## Sn5Si3 (space group Cm)
DFT-PBEsol results
calculated electronic band gap: 0.00 eV

## AlAs₂BiIn₂ (space group No. 156), at 3 gigapascals
DFT-HSE06 results
calculated electronic band gap: 0.00 eV